La₂CuSbS₅ (Ima2), positive charge carriers (holes) / HSE06 + spin-orbit coupling / (S²σ/τ)_max at T = 300 K 18 ×10¹⁰ W/(m K² s) / (S²σ/τ)_max at T = 600 K 27 ×10¹⁰ W/(m K² s) / (S²σ/τ)_max at T = 900 K 27 ×10¹⁰ W/(m K² s)